Simulation summary

Compound; Space group; Case; Theory; Remark; Result
α-cristobalite SiO2 (101) with silanol number α_OH = 4.9 nm⁻² (single silanols); -; "C atom (in C9H17HfN2O3; bonded to H and 2 C; C-C 1.34 to 1.49 Å) of the adsorbed product of the step O-Hf(C5H5)(NMe2)2* + O3 → O-Hf(NMe2)2(C5H5O3)* (earlier: HfCp(NMe2)3 binds at O-H and loses NMe2 as HNMe2), coverage = 0.61/nm2"; r2SCAN on r2SCAN+rVV10 geometries; the product may have lower forms; "Bader charge of C (ground state) 0.02 e; Bader charge of C (with the core hole, counting its charge) -1.23 e; adsorbate's gain of Bader electrons with the core hole (which overstates the charge transfer) 0.09"
the reaction Ta(cyclo[CCHCHCHCH])(CO)4* → Ta(CO)4* + cyclo[CCHCHCHCH]* on Si-terminated TaSi2(10-12); -; -; optB88-vdW//rev-vdW-DF2; "this method puts whole depositions too far uphill; the surface itself rearranges"; reaction energy (each species adsorbed separately) -0.28 eV
Pca2₁ Hf0.5Zr0.5O2 with 6.25% Ti on the cation sites; -; (111) film with ε_xx = ε_yy = 0% in the film plane, one quasirandom Hf15Zr15Ti2O64 supercell, monodomain, index 1 for the long axis, index 3 for the polarization direction relative to fluorite; GGA-PBEsol; not checked against measurements; "elastic constant C44 83 GPa; elastic constant C55 81 GPa; elastic constant C66 123 GPa"
In2O3(111) (bixbyite, Ia-3, fluorinated surface, 3.4 F/nm²); -; reaction In(Me2amd)* + 2 F* → In vacancy + InF2(Me2amd)(g) (Me2amd = N,N'-dimethylacetamidinate) at a top In atom (originally bonded to 3 O and 3 F), A = 1.78 nm² per surface cell; RPBE//r2SCAN+rVV10; "not checked against measurements; a state may be metastable"; desorption energy of the etch product 2.13 eV
clean TiN(100) surface; -; "C atom (in C4F5; bonded to 2 C, and to Ti of the surface) of reacted hexafluorobutadiene (split into C4F5 (on Ti) and F (on Ti)), coverage = 0.86/nm2"; RPBE ΔSCF on r2SCAN+rVV10 geometries; "not checked against measurements; other products may be lower"; core-level C 1s binding-energy shift (relative to C bonded to 2 C and F in gaseous C4F6, after adding the adsorbate-free surface's work function) -7.17 eV
ruthenium silicide RuSi; No. 221; Ni_Ru; GGA-PBEsol; not checked against measurements; "formation energy relative to that of Ni's most stable site (extreme Ru-rich limit, where a native defect costs no energy) 0.66 eV; formation energy relative to that of Ni's most stable site (extreme Si-rich limit, where a native defect costs no energy) 0.00 eV; formation energy relative to that of Ni's most stable site (chemical potentials midway between their two extremes) 0.00 eV"
amorphous multicomponent oxide with In, Ga and Zn cations in a mole ratio of 2:1:1; -; "In atom (neighbours O at 2.06, 2.09, 2.13, 2.23 and 2.26 Å; nearest metal Ga at 3.04 Å; 2.41 Å from the defect) at an O vacancy (charge +1; the missing O was bonded to 3 In and 1 Zn; nearest metals In at 1.9 Å, Zn at 2.2 Å, In at 2.3 Å, In at 2.4 Å and Ga at 3.3 Å)"; r²SCAN; "a learned potential made the glass; this form is never the stable one in HSE06"; "net s spin on the atom (in its PAW sphere) 0.018 electrons; net p spin on the atom (in its PAW sphere) 0.017 electrons; net d spin on the atom (in its PAW sphere) 0.011 electrons"
SiF(NH2) + F channel of gas-phase SiF2(NH2) dissociation; -; -; B2GP-PLYP-D3(BJ)//ωB97X-D3(BJ); not checked against measurements; bond dissociation energy at 0 K 4.54 eV